Task: estimate the r²SCAN result for polar Pca2₁ Hf0.5Zr0.5O2 with cation-site Y and anion-site F fractions of 6.25% and 3.12% respectively (stress-free, one quasi-random Hf15Zr15Y2O62F2 cell, single domain, axis 1 the long one and 3 along the polarization as counted from fluorite) (remark: not checked against measurements).
Answer: elastic stiffness coefficient c44 (Voigt notation) 88 GPa, elastic stiffness coefficient c55 (Voigt notation) 84 GPa and elastic stiffness coefficient c66 (Voigt notation) 121 GPa

Q: What does PBEsol give for HfO2 (polar orthorhombic Pca2₁) doped with Mg on 6.25% of the cation sublattice and charge-balanced by vacancies on 3.12% of O sites ((001) film at +2% biaxial strain, one quasi-random Hf30Mg2O62 cell, single domain, axis 1 the long one and 3 along the polarization as counted from fluorite) (remark: not checked against measurements)?
A: The elastic stiffness coefficient c44 (Voigt notation) is 72 GPa, the elastic stiffness coefficient c55 (Voigt notation) is 64 GPa and the elastic stiffness coefficient c66 (Voigt notation) is 89 GPa.

Task: estimate the LDA result for HfO2 (polar orthorhombic Pca2₁) doped with Gd on 12.5% of the cation sublattice and charge-balanced by vacancies on 3.12% of O sites (stress-free, one quasi-random Hf28Gd4O62 cell, single domain, axis 1 the long one and 3 along the polarization as counted from fluorite) (remark: not checked against measurements).
Answer: elastic stiffness coefficient c44 (Voigt notation) 76 GPa, elastic stiffness coefficient c55 (Voigt notation) 65 GPa and elastic stiffness coefficient c66 (Voigt notation) 105 GPa

Task: estimate the r2SCAN+rVV10 result for polar Pca2₁ orthorhombic ZrO2 ((111) film at +1% biaxial strain, single domain, axis 1 the long one and 3 along the polarization as counted from fluorite) (remark: not checked against measurements).
Answer: elastic stiffness coefficient c44 (Voigt notation) 85 GPa, elastic stiffness coefficient c55 (Voigt notation) 82 GPa and elastic stiffness coefficient c66 (Voigt notation) 119 GPa

Q: What does LDA give for ZrO2 (polar orthorhombic Pca2₁) doped with Ca on 3.12% of the cation sublattice and charge-balanced by vacancies on 1.56% of O sites ((001) film at +1% biaxial strain, one quasi-random Zr31CaO63 cell, single domain, axis 1 the long one and 3 along the polarization as counted from fluorite) (remark: not checked against measurements)?
A: The elastic stiffness coefficient c44 (Voigt notation) is 80 GPa, the elastic stiffness coefficient c55 (Voigt notation) is 79 GPa and the elastic stiffness coefficient c66 (Voigt notation) is 109 GPa.

Q: What does r²SCAN give for polar orthorhombic (Pca21) HfO2 with La on 6.25% of the cation sites, compensating vacancies on 1.56% of the O sites and uncompensated vacancies on 3.12% of the O sites (stress-free, one quasi-random Hf30La2O61 cell, single domain, axis 1 the long one and 3 along the polarization as counted from fluorite) (remark: not checked against measurements)?
A: The elastic stiffness coefficient c44 (Voigt notation) is 89 GPa, the elastic stiffness coefficient c55 (Voigt notation) is 79 GPa and the elastic stiffness coefficient c66 (Voigt notation) is 112 GPa.

Task: estimate the r2SCAN+rVV10 result for oxygen-deficient ferroelectric o-phase ZrO2 (Pca2_1), uncompensated, O-site vacancy fraction 3.12% ((001) film at 0% biaxial strain, Zr32O62 cell, single domain, axis 1 the long one and 3 along the polarization as counted from fluorite) (remark: not checked against measurements).
Answer: elastic stiffness coefficient c44 (Voigt notation) 87 GPa, elastic stiffness coefficient c55 (Voigt notation) 90 GPa and elastic stiffness coefficient c66 (Voigt notation) 127 GPa

Q: What does LDA give for Ce-doped polar orthorhombic ZrO2 (Pca2₁) with Ce on 12.5% of cation sites ((111) film at -2% biaxial strain, one quasi-random Zr28Ce4O64 cell, single domain, axis 1 the long one and 3 along the polarization as counted from fluorite) (remark: not checked against measurements)?
A: The elastic stiffness coefficient c44 (Voigt notation) is 74 GPa, the elastic stiffness coefficient c55 (Voigt notation) is 81 GPa and the elastic stiffness coefficient c66 (Voigt notation) is 118 GPa.

Task: estimate the LDA result for polar orthorhombic (Pca21) ZrO2 with Y on 6.25% of the cation sites, Ce on 3.12% of the cation sites and compensating vacancies on 1.56% of the O sites (stress-free, one quasi-random Zr29Y2CeO63 cell, single domain, axis 1 the long one and 3 along the polarization as counted from fluorite) (remark: not checked against measurements).
Answer: elastic stiffness coefficient c44 (Voigt notation) 77 GPa, elastic stiffness coefficient c55 (Voigt notation) 79 GPa and elastic stiffness coefficient c66 (Voigt notation) 108 GPa

Task: estimate the HSE06 result for HfO2 (polar orthorhombic Pca2₁) doped with Pb on 9.38% of the cation sublattice and charge-balanced by vacancies on 4.69% of O sites (stress-free, one quasi-random Hf29Pb3O61 cell, single domain, axis 1 the long one and 3 along the polarization as counted from fluorite) (remark: not checked against measurements).
Answer: elastic stiffness coefficient c44 (Voigt notation) 81 GPa, elastic stiffness coefficient c55 (Voigt notation) 62 GPa and elastic stiffness coefficient c66 (Voigt notation) 91 GPa

Task: estimate the LDA result for HfO2 (polar orthorhombic Pca2₁) doped with Mg on 3.12% of the cation sublattice and charge-balanced by vacancies on 1.56% of O sites ((111) film at 0% biaxial strain, one quasi-random Hf31MgO63 cell, single domain, axis 1 the long one and 3 along the polarization as counted from fluorite) (remark: not checked against measurements).
Answer: elastic stiffness coefficient c44 (Voigt notation) 89 GPa, elastic stiffness coefficient c55 (Voigt notation) 92 GPa and elastic stiffness coefficient c66 (Voigt notation) 131 GPa

Q: What does LDA give for polar orthorhombic ZrO2 (space group Pca2_1) with 12.5% of the cations replaced by La and 12.5% by Nb (stress-free, one quasi-random Zr24La4Nb4O64 cell, single domain, axis 1 the long one and 3 along the polarization as counted from fluorite) (remark: not checked against measurements)?
A: The elastic stiffness coefficient c44 (Voigt notation) is 65 GPa, the elastic stiffness coefficient c55 (Voigt notation) is 55 GPa and the elastic stiffness coefficient c66 (Voigt notation) is 92 GPa.

Q: What does r²SCAN give for HfO2 (polar orthorhombic Pca2₁) doped with Sr on 3.12% of the cation sublattice and charge-balanced by vacancies on 1.56% of O sites ((001) film at 0% biaxial strain, one quasi-random Hf31SrO63 cell, single domain, axis 1 the long one and 3 along the polarization as counted from fluorite) (remark: not checked against measurements)?
A: The elastic stiffness coefficient c44 (Voigt notation) is 93 GPa, the elastic stiffness coefficient c55 (Voigt notation) is 84 GPa and the elastic stiffness coefficient c66 (Voigt notation) is 122 GPa.

Q: What does PBEsol give for Hf0.75Zr0.25O2 (polar orthorhombic Pca2₁) doped with Sr on 3.12% of the cation sublattice and charge-balanced by vacancies on 1.56% of O sites (stress-free, one quasi-random Hf23Zr8SrO63 cell, single domain, axis 1 the long one and 3 along the polarization as counted from fluorite) (remark: not checked against measurements)?
A: The elastic stiffness coefficient c44 (Voigt notation) is 85 GPa, the elastic stiffness coefficient c55 (Voigt notation) is 82 GPa and the elastic stiffness coefficient c66 (Voigt notation) is 117 GPa.

Q: What does r2SCAN+rVV10 give for polar orthorhombic (Pca21) ZrO2 with Mg on 3.12% of the cation sites and compensating vacancies on 1.56% of the O sites ((001) film at +3% biaxial strain, one quasi-random Zr31MgO63 cell, single domain, axis 1 the long one and 3 along the polarization as counted from fluorite) (remark: not checked against measurements)?
A: The elastic stiffness coefficient c44 (Voigt notation) is 71 GPa, the elastic stiffness coefficient c55 (Voigt notation) is 44 GPa and the elastic stiffness coefficient c66 (Voigt notation) is 77 GPa.

Q: What does r2SCAN+rVV10 give for polar orthorhombic ZrO2 (space group Pca2_1) with 6.25% of the cations replaced by Ga and 6.25% by Ta (stress-free, one quasi-random Zr28Ga2Ta2O64 cell, single domain, axis 1 the long one and 3 along the polarization as counted from fluorite) (remark: not checked against measurements)?
A: The elastic stiffness coefficient c44 (Voigt notation) is 80 GPa, the elastic stiffness coefficient c55 (Voigt notation) is 76 GPa and the elastic stiffness coefficient c66 (Voigt notation) is 112 GPa.

Task: estimate the PBEsol result for HfO2 (polar orthorhombic Pca2₁) doped with Co on 3.12% of the cation sublattice and charge-balanced by vacancies on 1.56% of O sites (stress-free, one quasi-random Hf31CoO63 cell, single domain, axis 1 the long one and 3 along the polarization as counted from fluorite) (remark: not checked against measurements).
Answer: elastic stiffness coefficient c44 (Voigt notation) 84 GPa, elastic stiffness coefficient c55 (Voigt notation) 82 GPa and elastic stiffness coefficient c66 (Voigt notation) 121 GPa

Q: What does r²SCAN give for Ce-doped polar orthorhombic HfO2 (Pca2₁) with Ce on 6.25% of cation sites ((111) film at +3% biaxial strain, one quasi-random Hf30Ce2O64 cell, single domain, axis 1 the long one and 3 along the polarization as counted from fluorite) (remark: not checked against measurements)?
A: The elastic stiffness coefficient c44 (Voigt notation) is 78 GPa, the elastic stiffness coefficient c55 (Voigt notation) is 14 GPa and the elastic stiffness coefficient c66 (Voigt notation) is 86 GPa.

Q: What does HSE06 give for HfO2 (polar orthorhombic Pca2₁) doped with Er on 12.5% of the cation sublattice and charge-balanced by vacancies on 3.12% of O sites (stress-free, one quasi-random Hf28Er4O62 cell, single domain, axis 1 the long one and 3 along the polarization as counted from fluorite) (remark: not checked against measurements)?
A: The elastic stiffness coefficient c44 (Voigt notation) is 80 GPa, the elastic stiffness coefficient c55 (Voigt notation) is 60 GPa and the elastic stiffness coefficient c66 (Voigt notation) is 103 GPa.

Task: estimate the PBEsol result for polar orthorhombic (Pca21) ZrO2 with Mg on 9.38% of the cation sites and compensating vacancies on 4.69% of the O sites (stress-free, one quasi-random Zr29Mg3O61 cell, single domain, axis 1 the long one and 3 along the polarization as counted from fluorite) (remark: not checked against measurements; a more distorted form of the stress-free polar phase is lower).
Answer: elastic stiffness coefficient c44 (Voigt notation) 58 GPa, elastic stiffness coefficient c55 (Voigt notation) 64 GPa and elastic stiffness coefficient c66 (Voigt notation) 78 GPa

Task: estimate the LDA result for HfO2 (polar orthorhombic Pca2₁) doped with Sr on 3.12% of the cation sublattice and charge-balanced by vacancies on 1.56% of O sites (stress-free, one quasi-random Hf31SrO63 cell, single domain, axis 1 the long one and 3 along the polarization as counted from fluorite) (remark: not checked against measurements).
Answer: elastic stiffness coefficient c44 (Voigt notation) 92 GPa, elastic stiffness coefficient c55 (Voigt notation) 93 GPa and elastic stiffness coefficient c66 (Voigt notation) 129 GPa

Task: estimate the r²SCAN result for polar Pca2₁ ZrO2 with cation-site Ga and anion-site F fractions of 12.5% and 6.25% respectively (stress-free, one quasi-random Zr28Ga4O60F4 cell, single domain, axis 1 the long one and 3 along the polarization as counted from fluorite) (remark: not checked against measurements).
Answer: elastic stiffness coefficient c44 (Voigt notation) 73 GPa, elastic stiffness coefficient c55 (Voigt notation) 37 GPa and elastic stiffness coefficient c66 (Voigt notation) 79 GPa

Task: estimate the r²SCAN result for HfO2 (polar orthorhombic Pca2₁) doped with Y on 6.25% of the cation sublattice and charge-balanced by vacancies on 1.56% of O sites ((111) film at +3% biaxial strain, one quasi-random Hf30Y2O63 cell, single domain, axis 1 the long one and 3 along the polarization as counted from fluorite) (remark: not checked against measurements).
Answer: elastic stiffness coefficient c44 (Voigt notation) 75 GPa, elastic stiffness coefficient c55 (Voigt notation) -10 GPa and elastic stiffness coefficient c66 (Voigt notation) 77 GPa

Task: estimate the LDA result for ZrO2 (polar orthorhombic Pca2₁) doped with Be on 3.12% of the cation sublattice and charge-balanced by vacancies on 1.56% of O sites ((111) film at 0% biaxial strain, one quasi-random Zr31BeO63 cell, single domain, axis 1 the long one and 3 along the polarization as counted from fluorite) (remark: not checked against measurements).
Answer: elastic stiffness coefficient c44 (Voigt notation) 76 GPa, elastic stiffness coefficient c55 (Voigt notation) 62 GPa and elastic stiffness coefficient c66 (Voigt notation) 116 GPa

Task: estimate the r²SCAN result for polar orthorhombic ZrO2 (space group Pca2_1) with 6.25% of the cations replaced by Sc and 6.25% by Ta (stress-free, one quasi-random Zr28Sc2Ta2O64 cell, single domain, axis 1 the long one and 3 along the polarization as counted from fluorite) (remark: not checked against measurements).
Answer: elastic stiffness coefficient c44 (Voigt notation) 85 GPa, elastic stiffness coefficient c55 (Voigt notation) 82 GPa and elastic stiffness coefficient c66 (Voigt notation) 120 GPa

Q: What does r²SCAN give for polar Pca2₁ ZrO2 with cation-site Y and anion-site F fractions of 3.12% and 1.56% respectively (stress-free, one quasi-random Zr31YO63F cell, single domain, axis 1 the long one and 3 along the polarization as counted from fluorite) (remark: not checked against measurements)?
A: The elastic stiffness coefficient c44 (Voigt notation) is 85 GPa, the elastic stiffness coefficient c55 (Voigt notation) is 82 GPa and the elastic stiffness coefficient c66 (Voigt notation) is 118 GPa.

Task: estimate the HSE06 result for HfO2 (polar orthorhombic Pca2₁) doped with Mn on 6.25% of the cation sublattice and charge-balanced by vacancies on 3.12% of O sites (stress-free, one quasi-random Hf30Mn2O62 cell, single domain, axis 1 the long one and 3 along the polarization as counted from fluorite) (remark: not checked against measurements).
Answer: elastic stiffness coefficient c44 (Voigt notation) 85 GPa, elastic stiffness coefficient c55 (Voigt notation) 76 GPa and elastic stiffness coefficient c66 (Voigt notation) 113 GPa

Q: What does PBEsol give for Ge-doped polar orthorhombic Hf0.25Zr0.75O2 (Pca2₁) with Ge on 3.12% of cation sites (stress-free, one quasi-random Zr24Hf7GeO64 cell, single domain, axis 1 the long one and 3 along the polarization as counted from fluorite) (remark: not checked against measurements)?
A: The elastic stiffness coefficient c44 (Voigt notation) is 80 GPa, the elastic stiffness coefficient c55 (Voigt notation) is 78 GPa and the elastic stiffness coefficient c66 (Voigt notation) is 115 GPa.

Q: What does LDA give for polar orthorhombic (Pca21) ZrO2 with Lu on 3.12% of the cation sites and Nb on 3.12% of the cation sites (stress-free, one quasi-random Zr30LuNbO64 cell, single domain, axis 1 the long one and 3 along the polarization as counted from fluorite) (remark: not checked against measurements)?
A: The elastic stiffness coefficient c44 (Voigt notation) is 86 GPa, the elastic stiffness coefficient c55 (Voigt notation) is 93 GPa and the elastic stiffness coefficient c66 (Voigt notation) is 130 GPa.

Q: What does LDA give for polar orthorhombic (Pca21) Hf0.5Zr0.5O2 with Be on 3.12% of the cation sites and compensating vacancies on 1.56% of the O sites ((111) film at +2% biaxial strain, one quasi-random Zr16Hf15BeO63 cell, single domain, axis 1 the long one and 3 along the polarization as counted from fluorite) (remark: not checked against measurements)?
A: The elastic stiffness coefficient c44 (Voigt notation) is 78 GPa, the elastic stiffness coefficient c55 (Voigt notation) is 66 GPa and the elastic stiffness coefficient c66 (Voigt notation) is 102 GPa.

Task: estimate the r2SCAN+rVV10 result for Hf0.5Zr0.5O2 (polar orthorhombic Pca2₁) doped with Eu on 18.8% of the cation sublattice and charge-balanced by vacancies on 4.69% of O sites (stress-free, one quasi-random Hf13Zr13Eu6O61 cell, single domain, axis 1 the long one and 3 along the polarization as counted from fluorite) (remark: not checked against measurements; the polar phase is strongly distorted; a more distorted form of the stress-free polar phase is lower).
Answer: elastic stiffness coefficient c44 (Voigt notation) 60 GPa, elastic stiffness coefficient c55 (Voigt notation) 65 GPa and elastic stiffness coefficient c66 (Voigt notation) 79 GPa

Q: What does HSE06 give for polar orthorhombic HfO2 (space group Pca2_1) with 6.25% of the cations replaced by La and 6.25% by Ta (stress-free, one quasi-random Hf28La2Ta2O64 cell, single domain, axis 1 the long one and 3 along the polarization as counted from fluorite) (remark: not checked against measurements)?
A: The elastic stiffness coefficient c44 (Voigt notation) is 93 GPa, the elastic stiffness coefficient c55 (Voigt notation) is 81 GPa and the elastic stiffness coefficient c66 (Voigt notation) is 123 GPa.